Calculated properties

DFT (r2SCAN) gives ScCo₃B₂ in P6/mmm, hexagonal (spin-unpolarized) a states at Fermi level of 0.497 per eV per atom. DFT (r2SCAN) gives Hf3Pd2CuAl3 in P-62m a states at Fermi level of 0.401 per eV per atom.